First-principles data

When the (001) surface of Zr2S in P4/nmm is calculated with r²SCAN+rVV10, the vacuum work function is 3.7 eV.
When the (0001) surface of Ti2Ta2Mo3Si2N10 in R3m is calculated with r2SCAN, the vacuum work function is 5.7 eV.
When the (112) surface of MnFeAl2 in I4/mmm is calculated with r2SCAN, the vacuum work function is 4.6 eV.
When the (11-20) surface of BaPd5 in P6/mmm is calculated with r2SCAN, the vacuum work function is 3.8 eV.